First-principles data

PBEsol run on In2AlN3 (space group #156), under biaxial strain of -3% in the (0001) plane finished: mean atomic volume = 13 Å³ per atom
r2SCAN+D4 run on InGaZnO4 (space group #160), +1% [0001] uniaxial strain finished: mean atomic volume = 12 Å³ per atom
PBEsol run on RbICl2 (space group #194) finished: mean atomic volume = 46 Å³ per atom
vdW-DF-C09 run on BaZnGa (space group #129) finished: mean atomic volume = 26 Å³ per atom